hexagonal YMgPd (P-62m) was studied in DFT (r2SCAN), where its ρ(300 K) equals 58.0 uOhm cm.
Within r²SCAN, of the electrons alone, at long wavelengths, NaInCl2 (P4/mmm) is found to have a birefringence Δn of 0.036 and an index of refraction (n) of 2.128.
rhombohedral K4PtH6 (R-3m) was studied in DFT (r2SCAN), where its cell volume per atom equals 26.4 Å³ per atom.
rhombohedral KBrO3 (R3m) was studied in r²SCAN, for one domain at 0 K, where its magnitude of the longitudinal piezoelectric coefficient d_33 along c equals 44.7 pC/N.
Within DFT (r2SCAN), Cs2BeTiO4 (Pnma) is found to have a calculated density of 4.41 g/cm^3, an E_hull (compound itself excluded from the hull) of 45 meV/atom and an energy of cohesion of 5.31 eV per atom.
Within r²SCAN+rVV10, orthorhombic Tl2NiSe2 (Pbam) is found to have a calculated density of 8.70 g/cm^3, an E_hull (compound itself excluded from the hull) of 7 meV/atom and an energy of cohesion of 3.40 eV per atom.
tetragonal RbPbIBr2 (P4/mbm) was studied in r²SCAN+rVV10, where its ΔE_f equals -1.31 eV per atom.
tetragonal Tl2PtSiS4 (I4/mcm) was studied in r²SCAN+rVV10, where its hole effective mass in the heaviest direction equals 0.862 m_0, its energy separation between the highest and second-highest valence bands at the VBM k-point equals 0.51 eV, its average effective mass of the heavier carrier equals 0.51 m_0 and its contrast between electron and hole directions equals 18.1.
Within DFT (r2SCAN), rhombohedral Ga3Al4Si3As6 (R3m) is found to have a theoretical bandgap energy of 0.00 eV.
Within DFT (PBEsol), Sc4H7 (P-43m) is found to have an e-ph-limited resistivity at room temperature, minimised over current direction of 18.74 uOhm cm, a resistivity anisotropy ρ_max/ρ_min of 1.00, a phonon-limited electrical resistivity at 77 K from the Ziman formula of 1.71 uOhm cm, a phonon-limited (1/ρ)(dρ/dT) at room temperature of 0.42 % per K, a Drude relaxation time at room temperature of 26.0 fs and a ħω_p (PBEsol) of 3.17 eV.
Within r²SCAN+D4, averaged at 300 K, orthorhombic BiCl3 (Pnnm) is found to have an average effective mass of holes of 1.38 m_0.
Within DFT (r2SCAN), orthorhombic Ba2ZnAs2 (Ibam) is found to have an optical dielectric constant of 9.06.